Simulation summary

According to DFT (PBEsol), the band of the antisymmetric deformation of CH3 bonded to N (mixed with the umbrella of CH3 bonded to N; the lower in wavenumber of 2 such; 2 modes per cell) at the reacting site after the step SiMe3(NMe2) → SiMe3* + NMe2* on bare GaN(10-10) (1.0 nm² cell) (remark: the product may have lower forms) has an intensity-weighted mean harmonic frequency of 1362 1/cm.
At the HSE06 at r2SCAN's lattice level, N on O's site next to a vacancy of O in wurtzite ZnO (P63mc) (charge +1, Cs symmetry, local vibrational mode: the 2nd highest of 3 found about its light atoms) (remark: its lab check passed, but had no case like this; may lie within the host's longitudinal optical band) shows a harmonic vibrational frequency of 621 1/cm.
At the DFT (PBEsol) level, the band of the antisymmetric Hf-Cl stretch of Cl bonded to Hf (mixed with the antisymmetric In-O stretch of OH bonded to three In; the lower in wavenumber of 2 such; one mode per cell) at the reacting site after the step O-H* + HfCl4 → O-HfCl3* + HCl on hydroxylated bixbyite In2O3(111), with 3.4 bridging OH per nm² (1.8 nm² cell) (remark: such values missed their lab check in r2SCAN+rVV10; the product may have lower forms; less sure, as it couples to atoms that were held) shows a harmonic frequency of 293 1/cm.
According to rev-vdW-DF2, the band of the bend of OH bonded to two Hf (the 2nd highest in wavenumber of 3 such; 4 modes per cell) on hydroxylated m-HfO2(001) (7.6 μ-OH per nm²) (1.1 nm² cell) (remark: such values missed their lab check in r2SCAN+rVV10) has an intensity-weighted mean harmonic frequency of 696 1/cm.